isolated slab with 6 metal-atom layers built from bulk P21/c ZrO2 in the (-111) orientation, Zr-site Dy doping in the second metal layer, 2 Dy and 1 vacant O site per 44 Å² of film, uncapped / LDA on r2SCAN+rVV10 geometries (remark: the same calculation in r2SCAN+rVV10 missed its lab check; includes a move of the O vacancy to the surface) / segregation energy of dysprosium relative to the middle of the film, negative if favourable -0.613 eV per Dy